1. 3C-SiC (F-43m), Cu on C's site, charge +3, Cu relaxed off the site, like an interstitial beside a vacancy: HSE06 (partly with r2SCAN force constants) + T-matrix (remark: not checked against measurements; the defect's scattering is probably a little low; a charged defect's resonance can depend on the cell's size; from a small supercell, whose images affect the defect strongly) frequency of the lowest phonon-scattering resonance, sharp or broad, determined from scattering phase shifts 3.8 THz